With r2SCAN, we obtain for Cu2Pd3Fe (space group Cmmm, #65) a DOS(E_F) of 0.47 per eV per atom.